When the (H$_{i}$–Ta$_{Hf}$) defect complex in monoclinic HfO$_{2}$ (P2$_{1}$/c, no. 14) (net spin 0 μB at charge 0 and 1 μB at charge -1) is calculated with r2SCAN (remark: the host also self-traps holes; such energies were too low in their lab check), the vertical emission energy if radiative (hole capture at charge -1) is 3.44 eV.
When a Si dangling bond (backed by three O) with added NH2 near the interface of SiO2 on Si0.75Ge0.25(110) strained to Si (4.3 Å into the amorphous SiO2 from interface 2) is calculated with r2SCAN (remark: one site in one model; the site was built around H, so may be tight; a lower structure may be missing; not checked against measurements), the binding energy (positive if bound) relative to a free NH2 radical (charge 0 before and after) is 4.95 eV, the binding energy (positive if bound) relative to a free NH2 radical (Fermi level at the VBM of Si0.75Ge0.25) is 4.66 eV, the binding energy (positive if bound) relative to a free NH2 radical (Fermi level at mid-gap of Si0.75Ge0.25) is 4.93 eV and the binding energy (positive if bound) relative to a free NH2 radical (Fermi level at the CBM of Si0.75Ge0.25) is 4.95 eV.
When a Mo atom (bonded to 2 O and 2 Cl, and to P of the surface) of intact adsorbed MoO2Cl2 on bare InP(110) (coverage 0.68 per nm²) is calculated with r2SCAN ΔSCF on r2SCAN+rVV10 geometries (remark: not checked against measurements; less sure for a transition metal in a compound), the initial-state part of the Mo 3d5/2 shift (relative to Mo bonded to 2 O and 2 Cl in gaseous MoO2Cl2) is -0.11 eV.
When the etch step (*Si)(*SiH)SiF2 + HF(g) + H2O(g) → (*SiH)SiF3 + *SiH + H2O(g) (HF breaking the Si-Si back bond, with H2O as the proton's relay; once the site has reacted with 1 HF) on Si(110) with a monolayer of H (one on each outermost Si atom) (1.25 nm² cell) is calculated with RPBE//r2SCAN+rVV10 (remark: r2SCAN+rVV10 missed its lab check on barriers), the activation barrier (from the adsorbed state) is 1.09 eV and the transition-state energy (relative to the separated reactants) is 0.70 eV.
When the band of the bend of CH bonded to two C and Ru (mixed with the wag of CH2 bonded to two C; the 3rd highest in wavenumber of 8 such; one mode per cell) at the reacting site after the step Ru(chd)(CO)3 → Ru(chd)(CO)2* + CO (chd = 1,3-cyclohexadiene) on hydroxylated α-cristobalite SiO$_{2}$(101) (single silanols, 4.9 OH/nm²) (1.6 nm² cell) is calculated with r2SCAN+rVV10 (remark: not checked against measurements; the product may have lower forms), the infrared intensity (per cell, field normal to the surface) is 0.1 km/mol.
We ran r2SCAN with a full core hole on an O atom (neighbours Ga at 1.88 Å (which has 4 O), Ga at 1.98 Å (4 O), In at 2.04 Å (5 O)) in low-density a-InGaZnO$_{4}$ model with ρ = 5.53 g·cm⁻³ (defect-free, quenched sample 6, 1 eV broadening, energy scale calibrated to ZnO's measured peak) (remark: such values missed their lab check; a learned potential made the glass) and found that its onset of the O K-edge absorption (where the cross-section reaches 0.25 Mb) is 531.70 eV, its centroid of the O K-edge absorption (over 528 to 548 eV) is 538.67 eV, its peak energy of the O K-edge absorption (1st of 3 peaks) is 534.4 eV, its peak energy of the O K-edge absorption (2nd of 3 peaks) is 538.1 eV and its peak energy of the O K-edge absorption (3rd of 3 peaks) is 545.3 eV.
We ran HSE06 on O_i near the SiO$_{2}$/Si$_{0.5}$Ge$_{0.5}$(001) interface, Si$_{0.5}$Ge$_{0.5}$ strained to Si (0.8 Å into the Si0.5Ge0.5 from interface 2, bonded to 2 Si at charge 0, bonded to 2 Si at charge -2) (remark: one site in one model; its rebonding leaves an atom further out short of a bond; its depth differs with its charge; this method missed its lab check) and found that its isotropic Ge-73 hyperfine coupling of the atom with the most spin (charge state -1) is -100.1 MHz.
We ran r2SCAN on a Zn atom (bonded to 4 O; 3.21 Å from the defect) at an O vacancy holding one H (charge -1; as H on metal; the missing O was bonded to 4 Zn; nearest metals Zn at 1.7 Å, Zn at 1.8 Å, Zn at 1.9 Å, Zn at 2.1 Å and Zn at 3.2 Å) in amorphous ternary oxide containing indium and zinc in a mole ratio of 1 to 5 (remark: not checked against measurements; a learned potential made the glass; it may ionize in a larger cell; metals trap two of the electrons, and in HSE06 such forms are almost never as stable as charge +1; without the cell's charged background, about 0.2 eV higher per unit of positive charge; with the core hole its sign may differ) and found that its initial-state Zn 1s binding-energy shift (relative to its element's mean in the defect-free film) is 0.10 eV and its initial-state Zn 1s binding-energy shift (relative to the same atom without the defect) is -0.02 eV.